Calculated properties

Compound	Functional	Shortest bond from adsorbate C to surface Ir [Å]	Shortest bond from adsorbate O to surface Ir [Å]	C-C bond length within the adsorbate [Å]	C-O bond length within the adsorbate [Å]
CH3C(CH3)OH adsorbed on Ir(111)	rev-vdW-DF2	2.13	2.22	1.52	1.51